First-principles data

DFT-r2SCAN gives one extra H2O molecule (intact or dissociated into two OH groups) in amorphous In-Ga-Zn-O (In:Ga:Zn = 3:1:2) (charge 0, as two hydroxyls, with O bonded to Zn at 2.06 Å, In at 2.14 Å, and O bonded to Ga at 1.96 Å, In at 2.34 Å) (remark: a learned potential made the glass) an ω_max of the defect (harmonic, host fixed) of 3627 1/cm and a mean Bader charge on those oxygen atoms of -1.28 e.
DFT-r2SCAN gives a substitutional chlorine impurity (Cl_O) in low-density (4.75 g cm⁻³) amorphous InGaZnO4 (charge -1, as a chloride ion, with two electrons trapped near it, with Cl bonded to Zn at 2.31 Å, In at 2.76 Å) (remark: a learned potential made the glass; the ion has left its site, so it's more like an interstitial near a neutral vacancy) an ω_max of the defect (harmonic, host fixed) of 234 1/cm and a net charge on that Cl (Bader partitioning) of -0.68 e.